DFT results

formula, space group, method, enthalpy of mixing ΔH_mix from the Fd-3m end members Mg2GeO4 and Mg2SnO4 [meV per atom]
Mg4SnGeO8, No. 216, PBEsol+D3(BJ), 10.02